DFT results

| compound | symmetry | functional | average volume per atom [A^3/atom] |
|---|---|---|---|
| LaAlGeO5 | C2/c | HSE | 12 |
| zirconium nitride Zr3N | P-31c, No. 163 | vdW-DF3-opt1 | 18 |
| niobium carbide Nb4C5 | I4/m, No. 87 | PET-OMat-S (machine-learned potential) | 12 |
| chromium titanium hafnium nitride Cr2TiHf2N5 | Imm2, No. 44 | r²SCAN | 10 |